Calculated properties

We ran transition-state theory on rev-vdW-DF2//r2SCAN+rVV10 on the reaction [C4H12NSi]* + Ru(acac)2(CO)2 → [C4H12NSi]Ru(acac)2(CO)* + CO (Ru(acac)2(CO)2 = bis(acetylacetonato)dicarbonylruthenium) at a full inhibitor layer of bis(dimethylamino)dimethylsilane (bound by SiMe2(NMe2)2 + H* → SiC4H12N* + C2H7N; 2.1 per nm²) on a-SiO2 with a surface OH coverage of 4.1 per nm² (cell footprint 1.45 nm², gas pressure set to 10 Pa) (remark: not checked against measurements; one patch of a glass that a learned potential made; the slab has a lower form; with estimated vibrations) and found that its log10 of the net rate per site in s⁻¹, ignoring competing reactions (150 °C) is -23.0, its log10 of the net rate per site in s⁻¹, ignoring competing reactions (250 °C) is -19.3 and its log10 of the net rate per site in s⁻¹, ignoring competing reactions (350 °C) is -16.8. We ran transition-state theory on optB88-vdW//r2SCAN+rVV10 on the reaction SiH2(NEt2)2 → SiH(NEt2)2* + H* (SiH2(NEt2)2 = bis(diethylamino)silane) on bare (110) face of molybdenum (cell footprint 1.12 nm², gas pressure set to 10 Pa) (remark: r2SCAN+rVV10 missed its lab check on sticking probabilities; an upper limit; crowded by its periodic images; no saddle was found) and found that its log10 of the net rate per site in s⁻¹, ignoring competing reactions (150 °C) is 4.3, its log10 of the net rate per site in s⁻¹, ignoring competing reactions (250 °C) is 4.2, its log10 of the net rate per site in s⁻¹, ignoring competing reactions (350 °C) is 4.2 and its log10 of the net rate per site in s⁻¹, ignoring competing reactions (450 °C) is 4.2.